compound; symmetry; system; functional; remark; highest Γ-point phonon frequency [cm⁻¹]
Zr₃S₅Te; P3m1, No. 156; -; rVV10; without LO-TO splitting; 323
Sr₂GeO₄; P2₁/c, No. 14; -; PBEsol; without LO-TO splitting; 778
ZnAlBO₄; I4̄, No. 82; external pressure of 12 GPa; PBEsol; without LO-TO splitting; 996
Ti₂PdAg; Fm3̄m, No. 225; -; PBEsol; without LO-TO splitting; 206